Calculated properties

diamond cubic Si in Fd-3m, Au on Si's site next to interstitial Li, net spin 1 μB at charge -1 and 0 μB at charge -2 by HSE06 (remark: such energies were too low in their lab check) -> vertical optical ionization energy, electron to the conduction band, initial charge state -2 0.13 eV, vertical optical emission energy, defect to valence band, charge -2 before capture 1.01 eV